Calculated properties

Calculations on Pt(111) with adsorbed PtI with rev-vdW-DF2 yield a shortest bond between an Pt atom of the adsorbate and an Pt atom of the surface of 2.57 Å, a shortest I–Pt bond length between adsorbate and surface of 2.68 Å and a d(Pt–I) in the adsorbate of 2.59 Å.